Simulation summary

Hf2TaS5Te (P3m1), neutral vacancy on the sulfur sublattice (site 4 of 5), pure-element reservoirs, 36-atom supercell / r²SCAN (remark: doubtful: it includes the strain energy of another functional's geometry) / ΔE_f 4.33 eV
HgNO3I (Pnma), neutral interstitial lithium atom, pure-element reservoirs, 48-atom supercell / HSE06+D3(BJ) (remark: doubtful: it includes the strain energy of another functional's geometry) / ΔE_f -1.36 eV
lithium manganese phosphate (LiMnPO4) (Cmcm), neutral vacancy on the phosphorus sublattice, pure-element reservoirs, 28-atom supercell / r²SCAN (remark: not the ground state; doubtful) / ΔE_f 8.70 eV
SrPt3Ga2 intermetallic (P6/mmm), neutral antisite gallium on the platinum sublattice, pure-element reservoirs, 36-atom supercell / HSE06 (remark: doubtful: it includes the strain energy of another functional's geometry) / ΔE_f 1.83 eV
hafnium zirconium molybdenum nitride (HfZr4MoN6) (Pm), neutral antisite molybdenum on the zirconium sublattice (site 2 of 4), pure-element reservoirs, 24-atom supercell / r2SCAN+SOC (remark: doubtful: it includes the strain energy of another functional's geometry) / ΔE_f 3.54 eV
Y8Si3Te4Se (R-3m), neutral C interstitial, 32-atom cell, from the pure elements / HSE06 (remark: doubtful: it includes the strain energy of another functional's geometry) / ΔE_f 2.07 eV
Bi3SbS3Te3 (Cm), neutral vacancy on the sulfur sublattice (next to 3 Sb), pure-element reservoirs, 30-atom supercell / LDA (remark: doubtful: it includes the strain energy of another functional's geometry) / ΔE_f 1.68 eV
Hf3TaC2N2 (Cmmm), neutral vacancy on the tantalum sublattice, pure-element reservoirs, 32-atom supercell / PET-OMAD-S (machine-learned potential) / ΔE_f 2.92 eV